Simulation summary

formula, case, theory, remark, Zr 3d5/2 initial-state shift vs. Zr bound to 4 Cl in ZrCl₄(g) [eV]
F-covered Si(100)-p(2×1) with all dimers doubly occupied (one F per dimer Si), "Zr atom (in Cl3Zr; bonded to 3 Cl, and to 3 F of the surface) of reacted ZrCl4 (split into Cl3FZr (with F from the slab, on F) and Cl (on Si)), at a coverage of 0.85/nm²", r2SCAN ΔSCF on r2SCAN+rVV10 geometries, not checked against measurements; other products may be lower; less sure for a transition metal in a compound, 0.16